First-principles data

- Sr<sub>2</sub>PtNi<sub>3</sub> in R-3m, No. 166: MACE-MPA-0 (machine-learned potential) min. optical phonon freq. at Γ (imag. as negative) 74.41 cm-1
- Cd<sub>2</sub>MgZn<sub>3</sub>S<sub>6</sub> in P1, No. 1: GGA-PBEsol min. optical phonon freq. at Γ (imag. as negative) 52.98 cm-1, average electronic part of the relative permittivity 5.808, mean long-wavelength refractive index 2.410
- Ba4HfGe3O12 in P4/mmm: MACE-MPA-0 (machine-learned potential) min. optical phonon freq. at Γ (imag. as negative) -42.81 cm-1
- TaPt<sub>8</sub> in I4/mmm, No. 139: PET-OMat-S (machine-learned potential) min. optical phonon freq. at Γ (imag. as negative) 89.63 cm-1
- Fe<sub>2</sub>CrCSn in P4/mmm, No. 123, +3% uniaxial strain along [001], other dimensions held: r²SCAN min. optical phonon freq. at Γ (imag. as negative) 135.0 cm-1
- YZrGe in P4/nmm, No. 129: HSE min. optical phonon freq. at Γ (imag. as negative) 106.4 cm-1
- ordered MgS<sub>0.8</sub>Te<sub>0.2</sub> in R3m, No. 160: r²SCAN min. optical phonon freq. at Γ (imag. as negative) 36.77 cm-1
- BaAg<sub>2</sub>GaSn in Imm2, No. 44: PET-OMat-S (machine-learned potential) min. optical phonon freq. at Γ (imag. as negative) 35.94 cm-1
- ordered Mg<sub>0.4</sub>Zn<sub>0.6</sub>S<sub>0.8</sub>Te<sub>0.2</sub> in R3m, No. 160, -0.75% biaxial strain in the (0001) plane: SevenNet-0 (machine-learned potential) min. optical phonon freq. at Γ (imag. as negative) 26.95 cm-1
- F in R-3m: rVV10 min. optical phonon freq. at Γ (imag. as negative) 67.01 cm-1
- ordered Sc<sub>0.5</sub>Al<sub>0.5</sub>N in P3m1, No. 156, at 10 GPa: r²SCAN min. optical phonon freq. at Γ (imag. as negative) 54.16 cm-1
- ordered Si<sub>0.25</sub>Ge<sub>0.75</sub> in R3m, No. 160, +3% biaxial strain in the (0001) plane, other dimensions held: GFN1-xTB (tight binding) min. optical phonon freq. at Γ (imag. as negative) 48.77 cm-1
- rock-salt TiC, +1.5% uniaxial strain along [110], other dimensions held: GGA-PBEsol min. optical phonon freq. at Γ (imag. as negative) 512.6 cm-1
- ordered Mg<sub>0.25</sub>Hg<sub>0.25</sub>Zn<sub>0.5</sub>S in I-42m, No. 121: GGA-PBEsol min. optical phonon freq. at Γ (imag. as negative) 52.46 cm-1, average electronic part of the relative permittivity 6.221, directionally averaged lattice thermal conductivity κ<sub>L</sub> at 300 K 4.213 W/m-K, κ<sub>ph</sub>(300 K) perpendicular to the c axis 4.514 W/m-K, lattice contribution to the c-axis thermal conductivity at 300 K 3.611 W/m-K, average κ<sub>L</sub> at 300 K (isotopically pure) 4.293 W/m-K
- CaLiScIn in F-43m: PET-OMAD-S (machine-learned potential) min. optical phonon freq. at Γ (imag. as negative) 125.3 cm-1
- Na4Ta3NbO12 in Im-3m: SevenNet-0 (machine-learned potential) min. optical phonon freq. at Γ (imag. as negative) -110.8 cm-1